4H-SiC, Ba atom occupying a Si lattice site (BaSi), on the 2a site with 4 C neighbours at a mean 1.88 Å by HSE -> distance from the Ba atom to its nearest neighbour, C (charge +2) 2.39 Å, displacement of the Ba atom from the lattice site (charge +2) 0.01 Å, distance from the Ba atom to its nearest neighbour, C (charge +1) 2.38 Å, displacement of the Ba atom from the lattice site (charge +1) 0.11 Å, distance from the Ba atom to its nearest neighbour, C (charge 0) 2.37 Å, displacement of the Ba atom from the lattice site (charge 0) 0.15 Å